First-principles data

[DFT-PBEsol] Cu [Fm-3m], A step (close-packed, with a square microfacet) on the (111) surface, unreconstructed, monatomic height (remark: not checked against measurements; not resolved from the numerical error): step-step interaction coefficient A (energy per unit length A/w², terrace width w) = 32 meV Å
[DFT-PBEsol] AlRu [Pm-3m], step along [1-11] on the (110) surface, unreconstructed, monatomic height (remark: not checked against measurements; not resolved from the numerical error): step-step interaction coefficient A (energy per unit length A/w², terrace width w) = -35 meV Å